Computed values

With hybrid DFT (HSE06), we obtain for the Pb(Se)^× defect (next to 1 Cd and 2 Pb) in triclinic PbCdSeTe (space group P1, no. 1) (36 atoms per supercell) a calculated largest Eg near the Fermi energy of 0.247 eV and a calculated energy separation between the highest filled and lowest empty states of 0.000 eV. Calculations on a trirutile zinc tantalate(001) slab (9.2 Å slab) with AM05 yield a VBM depth below vacuum of 7.58 eV. With r2SCAN+SOC, we obtain for a hexagonal MgGa2(0001) slab (space group P63/mmc, no. 194) (3.4 Å slab) a surface formation energy of 1.55 J/m². With PET-OMat-S+D3(BJ) (machine-learned potential), we obtain for rhombohedral ZrSHBr (space group R3m, no. 160) a bulk modulus B of 44 GPa. With HISS, we obtain for a monoclinic Be2Zn3SSe4(010) slab (space group Cm, no. 8) (3.8 Å slab) a calculated energy band gap of 4.42 eV. With HISS, we obtain for a trigonal ScAl5N6(10-10) slab (space group P31m, no. 157) (4.8 Å slab) a VBM depth below vacuum of 6.80 eV. Calculations on the Re(Sb) defect (next to 6 Se) in rhombohedral Sb2Se2Te (space group R3m, no. 160) (with 12.5% rhenium) with r2SCAN+rVV10 yield a net spin magnetisation per cell of 2 Bohr magnetons and a max. atomic spin moment ms of 1.239 Bohr magnetons. Calculations on trigonal Ca6Pt2Au (space group P-31m, no. 162) with DFT (r2SCAN) yield a formation energy from the elements of -0.68 eV atom⁻¹. Calculations on a NiAs-type magnesium telluride(11-20) slab (10.5 Å slab) with PET-MAD-S 1.6 (machine-learned potential) yield a surface formation energy of 0.48 J/m². Calculations on a triclinic K2MnHgCl6(110) slab (space group P-1, no. 2) (7.2 Å slab) with DFT-PBEsol (remark: not the ground state) yield a VBM depth below vacuum of 5.78 eV. With DFT (r2SCAN), we obtain for monoclinic Ge5Te6 (space group C2/m, no. 12) a minimum distance between any two atoms of 2.808 Å. Calculations on a (110) slab of Ti4AgZn (around 8 angstroms thick, outermost silver swapped out for copper) with DFT-PBEsol yield an average distance from each atom to its closest neighbor of 2.685 Å, a geometric thickness (center to center of the outermost atoms) of 6.183 Å and a substituent–host nearest-neighbor distance in the film of 2.612 Å. Calculations on a rhombohedral SrNiCu2(10-10) slab (space group R-3m, no. 166) (5.9 Å slab) with hybrid DFT (HSE06) yield a calculated energy band gap of 0.00 eV. With DFT (r2SCAN), we obtain for CuAu-ordered copper indium diselenide a R(589 nm) of 27.39 %, a 589 nm refractive index of 2.857, an extinction coefficient κ (λ = 589 nm) of 0.929, a 193 nm refractive index of 1.879 and an extinction coefficient κ (λ = 193 nm) of 1.674. As measured, CuInSe2 (chalcopyrite, I-42d) has a refractive index of 2.7. With DFT (LDA), we obtain for trigonal ordered ZnS0.25Se0.75 (space group P3m1, no. 156) a calculated largest Eg near the Fermi energy of 1.139 eV and a calculated energy separation between the highest filled and lowest empty states of 1.139 eV. Calculations on the Ga(Hg) defect in tetragonal ordered Mg0.5Cd0.25Hg0.25Se (space group I-42m, no. 121) (1 in every 4 substituted) with hybrid DFT (HSE06) (remark: doubtful: it includes the strain energy of another functional's geometry) yield a substitution energy of 0.40 eV. With r2SCAN+SOC, we obtain for the Pb(Ag) defect in tetragonal SrAu2Ag2 (space group I4/mmm, no. 139) (1 in every 10 substituted) a DOS within ~0.4 eV of EF of 0.355 states/eV per atom. Calculations on the Ge(Bi) defect (site 2 of 2) in rhombohedral LiIrBi2O6 (space group R3, no. 146) (1 in every 6 substituted) with MACE-MPA-0 (machine-learned potential) yield a substitution energy of -0.16 eV. Calculations on the Ni(Co) defect in hexagonal Sc3CoIn (space group P63/mmc, no. 194) (1 in every 6 substituted) with DFT-PBEsol yield a DOS within ~0.4 eV of EF of 0.845 states/eV per atom. With DFT-PBEsol, we obtain for a trigonal Ca6Sn2O(0001) slab (space group P-3m1, no. 164) (11.3 Å slab) a surface formation energy of 0.80 J/m². Calculations on a (100) slab of chromium monophosphide (CrP) (≈9-Å-thick layer) with DFT-PBEsol yield a DOS within ~0.2 eV of EF of 0.746 states/eV per atom, a spin polarization P close to the Fermi level of 20.12 % and a max. atomic spin moment ms of 2.564 Bohr magnetons. Calculations on the Mn(Cu) defect in stannite-type Cu2CdGeTe4 (1 in every 8 substituted) with HSE12s (remark: doubtful: the moment doesn't fit the electron count, so bands are partly filled on this k-mesh) yield a calculated largest Eg near the Fermi energy of 0.587 eV, a calculated energy separation between the highest filled and lowest empty states of 0.000 eV, a net spin magnetisation per cell of 4.751 Bohr magnetons and a max. atomic spin moment ms of 4.535 Bohr magnetons. Calculations on trigonal Nb12Ga6B5C (space group P-31m, no. 162) with optB86b-vdW yield a DOS within ~0.4 eV of EF of 0.330 states/eV per atom. With rMS-RPBEl, we obtain for the Se(i)^× defect in trigonal ordered Zr0.2Ti0.8Se2 (space group P-3m1, no. 164) (45-atom cell, μi = μi(pure element)) (remark: doubtful: it includes the strain energy of another functional's geometry) an E_f of 2.18 eV.